Simulation summary

MACE-MPA-0+D3(BJ) (machine-learned potential) predicts that AlLaSe<sub>3</sub> (R-3c) (remark: doubtful: the cell is unstable against strain in DFT) has a shear modulus (Hill average) of 18.62 GPa, a Young's modulus (Hill average) of 51.51 GPa, an elastic constant C11 of 109.9 GPa, an elastic constant C12 of 77.42 GPa, an elastic constant C13 of 53.08 GPa and an elastic constant C33 of 89.10 GPa.